First-principles data

| formula | space group | system | method | remark | result |
|---|---|---|---|---|---|
| FePdNi4 (110) | C2/m, #12 | 9.6 Å thick | DFT (LDA) | doubtful: it includes the strain energy of another functional's geometry | surface formation energy 3.1 J/m2 |
| SrCaHgP2 | Cmc21 | - | hybrid DFT (HSE06) | - | lattice constant a 4.259 Å; b-axis length 16.79 Å; lattice constant c 6.957 Å; ρ 5.211 g/cm³; nearest-neighbor distance averaged over all atoms 2.753 Å; closest atom–atom distance 2.589 Å |
| TiRhPtAu | I-4m2, #119 | Li at the Au position (LiAu), sublattice concentration 1/8 | hybrid DFT (HSE06) | - | substitution energy E_sub -0.5 eV |
| Mg2RuGa (10-10) | P6_3/mmc, #194 | 11.2 Å thick | r2SCAN+SOC | doubtful: it includes the strain energy of another functional's geometry | surface formation energy 1.6 J/m2 |
| orthorhombic copper germanium selenide | Imm2, #44 | As at the Se position (AsSe) (next to 3 Cu and 1 Ge), sublattice concentration 1/15 | DFT-PBEsol | doubtful: it relaxed to a cell whose proportions differ from the given one's by over 8% | density of states within about 0.4 eV of the Fermi energy 0.247 states/eV per atom |
| Ti2Mo3Si4 | P2_1/c, #14 | Ge at the Si position (GeSi) (next to 4 Mo, 1 Si and 4 Ti), sublattice concentration 1/16 | DFT (LDA) | doubtful: it includes the strain energy of another functional's geometry | substitution energy E_sub 0.5 eV |
| Y2Au2Bi | P4/mbm | (100) surface, 7.9 Å film | DFT (r2SCAN) | - | E_vac − EF 3.7 eV |
| ThSi2-type yttrium disilicide | I4_1/amd, #141 | K at the Y position (KY), 10% K substitution | hybrid DFT (HSE06) | - | density of states within about 0.4 eV of the Fermi energy 0.346 states/eV per atom |
| KNaTeBr6 | P312, #149 | - | PET-OMat-S (machine-learned potential) | without LO-TO splitting | ω_max(Γ) 191 cm⁻¹ |
| CsIn3 | F222, #22 | - | hybrid DFT (HSE06) | - | computed largest energy gap near the Fermi level 0.214 eV; computed highest occupied to lowest unoccupied eigenvalue gap 0.214 eV |
| MnAuAg (110) | I4mm, #107 | 4.7 Å thick | DFT (r2SCAN) | - | nearest-neighbor distance averaged over all atoms 2.756 Å; separation of the film's two opposite outermost atomic planes 2.596 Å; closest atom–atom distance 2.730 Å |
| MgW2O6 | Pmn2_1, #31 | Li at the Mg position (LiMg), sublattice concentration 1/4 | OFR2 | - | density of states within about 0.4 eV of the Fermi energy 0.300 states/eV per atom |
| 4H-SiC | P63mc | Ag substituting for Si (site 1 of 2), 6.25% Ag | PBEsol+D3(BJ) | doubtful | net magnetic moment of the simulation cell (spin only) 1.002 μ_B |
| ScNiAl | P-62m | (10-10) surface, 11.8 Å film | DFT-PBEsol | - | E_vac − EF 3.6 eV |
| NiAs-type scandium monotelluride | - | - | hybrid DFT (HSE06) | - | density of states within about 0.4 eV of the Fermi energy 0.539 states/eV per atom |
| CoRh7Al8 | I4/mmm, #139 | closely spaced dopants | r2SCAN+rVV10 | - | density of states within about 0.4 eV of the Fermi energy 0.316 states/eV per atom; pair interaction energy (negative = attractive) -0.045 eV |